Calculated properties

compound & theory & a-axis thermal pressure coefficient at room temperature [MPa/K] & ∂P$_b$/∂T at constant strain at room temperature [MPa/K] & compressive thermal stress along c per unit temperature rise in a fixed cell at room temperature [MPa/K] \\
\hline
post-perovskite calcium iridate & r²SCAN & 3.8 & 4.1 & 4.3 \\